Simulation summary

When a full inhibitor layer of aniline (bound by aniline → C6H6N* + ½ H2) on clean NiAl(110) (supercell area 0.92 nm², surface density 4.3 molecules per nm²) is calculated with r2SCAN+rVV10, the ⟨d(N–Ni)⟩ for bonds to the surface is 2.08 Å, the ⟨d(N–Al)⟩ for bonds to the surface is 1.93 Å, the Bader charge of the largest adsorbed moiety of a molecule, averaged over the molecules is -0.74 e and the inhibitor-induced change in the dipole moment of the cell, relative to the uninhibited surface, positive if its positive end points away from the surface is 0.54 e Å.